Computed values

MgGa2Te2Se2 [P1] by r2SCAN+rVV10 -> mean phonon frequency (Mg) 236 cm-1, mean phonon frequency (Ga) 169 cm-1, mean phonon frequency (Te) 107 cm-1, mean phonon frequency (Se) 142 cm-1
Rb2SeCl6 [Fm-3m] by r2SCAN+rVV10 -> mean phonon frequency (Rb) 64 cm-1, mean phonon frequency (Se) 189 cm-1, mean phonon frequency (Cl) 150 cm-1
rhombohedral P2 Se6 Sn1 [#146] by r2SCAN+rVV10 -> mean phonon frequency (Sn) 123 cm-1, mean phonon frequency (P) 371 cm-1, mean phonon frequency (Se) 135 cm-1
SrAg2RhF8 [P2/m] by DFT-r2SCAN -> mean phonon frequency (Ag) 99 cm-1, mean phonon frequency (Sr) 124 cm-1, mean phonon frequency (Rh) 259 cm-1, mean phonon frequency (F) 278 cm-1
hexagonal Ag1 Au1 Ga2 O4 [#187] by DFT-r2SCAN -> mean phonon frequency 323 cm-1, Debye temperature of the mean phonon frequency 619 K, widest phonon gap 0 cm-1, zero point energy 60.0 meV/atom, isochoric specific heat at 298 K 0.311 J/(g K)
monoclinic Ag1 In1 O8 W2 [#15] by DFT-r2SCAN -> mean phonon frequency (Ag) 99 cm-1, mean phonon frequency (In) 165 cm-1, mean phonon frequency (W) 193 cm-1, mean phonon frequency (O) 464 cm-1
monoclinic Fe2 O5 Pd1 [#15] by r2SCAN+U -> mean phonon frequency (Fe) 248 cm-1, mean phonon frequency (Pd) 264 cm-1, mean phonon frequency (O) 456 cm-1
AgInSeS [Cc] by r2SCAN+rVV10 -> mean phonon frequency (Ag) 70 cm-1, mean phonon frequency (In) 123 cm-1, mean phonon frequency (Se) 148 cm-1, mean phonon frequency (S) 251 cm-1